DFT results

formula	symmetry	method	theoretical band gap [eV]
CsRbSn<sub>2</sub>O<sub>3</sub>	R-3m	DFT-HSE06	1.83
Hf2TiV2Se10	P-3m1	r2SCAN+rVV10	0.00